DFT results

| Compound | Symmetry | System | Theory | Remark | Result |
|---|---|---|---|---|---|
| NiCuFe2 | P4/mmm, #123 | - | EAM (force field) | - | volume 12 Å³ per atom |
| TiHfN | Cmmm, #65 | 1:1 superlattice | GGA-PBE | - | volume 14 Å³ per atom |
| MoTe2 | - | sheet, two layers, turned 180°, Te over Te | rev-vdW-DF2 | - | calculated smallest direct gap 1.133 eV |
| Zn3CdSe2Te2 | P3m1, #156 | - | DFT-LDA | - | bulk modulus 57 GPa |
| Pd3Ir2 | Immm, #71 | - | GGA-PBEsol | - | density of states within about 0.4 eV of the Fermi level 1.365 states/eV per atom |
| Al2CuS4 | - | 2D slab, bilayer, 180° twist, S on top of S | r2SCAN+D3(BJ) | - | density of states within about 0.2 eV of the Fermi level 0.267 states/eV per atom |
| KLaHfSnO6 | P4mm | 1 + 1 superlattice | GGA-PBEsol | - | electron effective mass 0.37 electron masses |
| MoS2 | - | sheet | LDA (VWN) | - | calculated band gap 1.8 eV |
| stannic selenide | - | 2D slab, bilayer, 180° twist, Se on top of Se | PBE+D3 | - | ionization energy 5.8 eV |
| ordered Mo0.5W0.5O3 | P4mm, #99 | 1:1 superlattice | HSE06@PBE | - | calculated band gap 1.8 eV |
| Bi2SeTe2 | - | 2D slab, 2L, parallel, top-layer Te over bottom-layer Se | r2SCAN+D3(BJ) | doubtful | ionization energy 6.0 eV |
| MoSTe | - | 2D slab, 180°-twisted bilayer, S-on-Te stacking | PBE+D3(BJ) | doubtful | work function 3.3 eV |